Rh3Si4 (space group Pnma) / r2SCAN / imaginary part of the interband dielectric function at 0.5 eV: 8.5 / imaginary part of the interband dielectric function at 0.75 eV: 7.2 / imaginary part of the interband dielectric function at 1 eV: 7.4 / imaginary part of the interband dielectric function at 1.25 eV: 8.9 / imaginary part of the interband dielectric function at 1.5 eV: 10 / imaginary part of the interband dielectric function at 2 eV: 18